As2Na2S3Se (space group P1) (start: r²SCAN) was studied in GW (G0W0 from r2SCAN), where its calculated VBM–CBM gap equals 2.68 eV.
Within HSE06+D3, NH4Hg2I3 (space group P-42m) is found to have a calculated VBM–CBM gap of 0.43 eV.
Au2SrZn2 (space group I4/mmm) was studied in DFT-r2SCAN, where its calculated VBM–CBM gap equals 0.00 eV.
Within DFT-HSE06, Li14N6O3P2 (space group P-3) is found to have a calculated VBM–CBM gap of 5.24 eV.
Within DFT-HSE06, LiN2Tc (space group I-42d) is found to have a calculated VBM–CBM gap of 0.00 eV.
Within DFT-r2SCAN, La2SnSbTe2 (space group P-4m2) is found to have a calculated VBM–CBM gap of 0.00 eV.
Within DFT-PBEsol, Na4PtAu (space group I422) is found to have a calculated VBM–CBM gap of 0.00 eV.
Within DD-r2SCANH with spin-orbit coupling, PbLuCuSe3 (space group Cmcm) is found to have a calculated VBM–CBM gap of 1.46 eV.
MgCuZn (space group P63/mmc) was studied in r2SCAN+rVV10, where its calculated VBM–CBM gap equals 0.00 eV.
Within r2SCAN+rVV10, Cl6KNb (space group I-4) is found to have a calculated VBM–CBM gap of 2.47 eV.
Li8PbO6 (space group R-3) was studied in DFT-HSE06, where its calculated VBM–CBM gap equals 4.09 eV.
BeP2Zn2 (space group I-42d) was studied in DFT-HSE06, where its calculated VBM–CBM gap equals 1.27 eV.